Task: estimate the r2SCAN result for the (100) face of KGeNO (Pca2_1, #29) (t_film = 8.6 Å).
Answer: surface energy σ 0.92 J/m^2

Task: estimate the LDA result for güggenite (Cu2MgO3) (remark: doubtful: the cells may be in different spin or electronic states, so their differences needn't come from the stated change).
Answer: D(E) averaged from about 0.4 eV below to about 0.4 eV above EF 0.356 states/eV per atom

Task: estimate the HSE06 result for the (0001) face of Ir2RuY4 (R-3m, #166) (t_film = 15.5 Å).
Answer: computed VBM–CBM gap 0.00 eV

Q: What does r2SCAN give for tellurium-site bismuth in GaZn2CuTe4 (I-42m, #121) (site fraction 1/16)?
A: The energy of substitution is 1.65 eV.